Simulation summary

| compound | space group | case | method | remark | bulk modulus [GPa] |
|---|---|---|---|---|---|
| Sr2CdZnO2Te2 | P3m1 | - | r²SCAN | - | 50 |
| Fe6CGe2 | P-62m | - | MACE-MPA-0 (machine-learned potential) | - | 164 |
| SrCd2YTe4 | Imma | Imma order with 62% unlike pairs | MACE-MPA-0 (machine-learned potential) | - | 39 |
| GaIn3P2Sb2 | Amm2 | - | PBEsol | - | 55 |
| Li3NpS4 | Fmmm | - | PBEsol | - | 50 |
| La2AlSi | Amm2 | - | optB88-vdW | - | 56 |
| FeCoAs | P-62m | - | SevenNet-0 (machine-learned potential) | - | 96 |
| Nb3WC2N2 | P3m1 | - | PET-OMat-S (machine-learned potential) | - | 315 |
| Rb3KHg2Pb2 | Pm | - | PET-OMAD-S (machine-learned potential) | - | 11 |
| V5Pb | Cmmm | - | PBEsol | - | 173 |
| VGeO4 | Pmmn | - | PET-OMat-S (machine-learned potential) | - | 219 |
| Co5Cu | P2/m | - | MEAM (force field) | - | 196 |
| SrGeZnSb2 | Cmc2_1 | - | PET-MAD-S 1.6 (machine-learned potential) | - | 42 |
| Ta5V2 | R-3m | - | PET-OMat-S (machine-learned potential) | - | 180 |
| Ba2HfFeO6 | Fm-3m | - | CHGNet 0.3.0 (machine-learned potential) | - | 118 |
| IrIn4 | Im-3m | on the lattice of FeIn4 | HSE06 | - | 121 |
| Ni2Co3Cu3Al2 | Pm | - | MACE-MPA-0 (machine-learned potential) | - | 156 |
| EuMg5 | C2/m | - | MACE-MPA-0 (machine-learned potential) | doubtful: it relaxed to a cell whose proportions differ from the given one's by over 8% | 29 |
| Pb2CdSnS4 | R-3m | - | SevenNet-l3i5 (machine-learned potential) | - | 58 |
| C10Br8 | P2_1/c | - | rVV10 | - | 14 |
| Cd6Cu | R-3 | on the lattice of Ag6Cu | r²SCAN | - | 157 |
| AgCuHgSiSe4 | I-4 | - | PET-OMAD-S (machine-learned potential) | - | 61 |
| VMoSi3C5 | P3m1 | - | PET-MAD-S 1.6 (machine-learned potential) | - | 212 |
| Ge9Sn | I-4 | - | PET-OMAD-S (machine-learned potential) | - | 60 |